DFT results

Task: estimate the PBEsol+SOC result for IrMn in No. 123 (+1.5% biaxial strain parallel to (001)).
Answer: near-Fermi-level density of states (DOS, window half-width ≈ 0.4 eV) 0.994 states/eV per atom, max. atomic spin moment m_s 2.206 μB and maximum magnitude of the site-projected orbital moment 0.069 μB

Task: estimate the PBEsol result for Nb5CN4 in No. 166 (at a pressure of 1.5 GPa) (remark: doubtful).
Answer: near-Fermi-level density of states (DOS, window half-width ≈ 0.2 eV) 0.479 states/eV per atom

Task: estimate the r2SCAN result for Mn3FeHg2Al2 in No. 69 (cell parameters taken from Mn3FeZn2Al2).
Answer: incompressibility 201 GPa

Task: estimate the r2SCAN+D3(BJ) result for C7H5Br2NO2 in No. 2 ([010] axis strained uniaxially by -1%) (remark: doubtful).
Answer: CBM effective mass 5.50 mₑ

Task: estimate the PBEsol result for LaNiGaSi in Cmcm.
Answer: near-Fermi-level density of states (DOS, window half-width ≈ 0.2 eV) 0.588 states/eV per atom, polycrystalline shear modulus in the Voigt-Reuss-Hill approximation 55.05 GPa, Young's modulus (Voigt–Reuss–Hill average) 140.2 GPa, Hill-averaged Poisson ratio 0.274, longitudinal wave speed c_L in a polycrystal 5.143 km s⁻¹ and transverse elastic wave velocity in the polycrystal 2.871 km s⁻¹

Q: What does SevenNet-0 (machine-learned potential) give for Ti2NiSi2 in No. 127?
A: The lowest optical phonon frequency at Γ (imaginary shown as negative) is 113.8 cm^-1.

Q: What does r2SCAN give for HfPtNi4 in No. 216 (+1.12% shear deformation between [001] and [110])?
A: The near-Fermi-level density of states (DOS, window half-width ≈ 0.2 eV) is 0.905 states/eV per atom, the energy difference ΔE with respect to the unstrained lattice is 0.534 meV per atom and the shear stress τ is 1.244 GPa.

Q: What does mBJ give for Ca3HfTiMnO9 in No. 156?
A: The hole eff. mass (directional harmonic avg.) is 1.467 mₑ and the max. atomic spin moment m_s is 2.529 μB.